Calculated properties

| Compound | Symmetry | System | Functional | Remark | Result |
|---|---|---|---|---|---|
| hydroxylated monoclinic HfO2(001), with 7.6 bridging OH per nm² | - | etch step *Hf + *OH + HI(g) → *Hf-I + H2O(g) (HI turning OH into H2O), 1.06 nm² cell | rev-vdW-DF2//r2SCAN+rVV10 | not checked against measurements | adsorption energy before reaction (negative if bound) -0.38 eV; reaction energy (from the separated reactants to the separated products) 0.24 eV; reaction energy (from the separated reactants to the adsorbed products, before desorption) -0.80 eV; desorption energy of the gaseous product 1.04 eV |
| the reaction CH3CHCHC* → CH2CHCHC* + H* on Co/Si-terminated CoSi(100) | - | - | harmonic transition-state theory on r2SCAN+rVV10//rev-vdW-DF2 | the same calculation in rev-vdW-DF2 missed its lab check on barriers; the slab's lower magnetic state isn't used | log10 of the forward rate constant in s⁻¹ (200 °C) 3.2; log10 of the forward rate constant in s⁻¹ (300 °C) 4.8; log10 of the forward rate constant in s⁻¹ (400 °C) 6.0; log10 of the backward rate constant in s⁻¹ (300 °C, per site at unit coverages) 6.9 |
| C1 Si1 | No. 186 | V_C at the C core of the basal-plane 90° Shockley partial, 4H polytype, Burgers vector 1/3⟨1-100⟩, line along ⟨11-20⟩, glide plane (0001), core structure: glide set, with the double-period reconstruction, one defect per 12.3 Å of line | HSE06 on r2SCAN geometries | not checked against measurements | transition level above the bulk valence band (+1/0, in the bulk) 1.73 eV; transition level above the bulk valence band (0/-1, in the bulk) 2.73 eV; transition level above the bulk valence band (-1/-2, in the bulk) 2.74 eV |
| TiF4/α-quartz SiO2(0001), geminal silanol density 9.7 nm⁻² | - | molecularly adsorbed at 0.70 per nm² | r2SCAN+rVV10 | - | shortest bond from adsorbate Ti to surface O 2.22 Å; shortest hydrogen bond (O-H···F, from the surface's H to the acceptor) 1.98 Å; largest change in Ti-F bond length on adsorption 0.105 Å |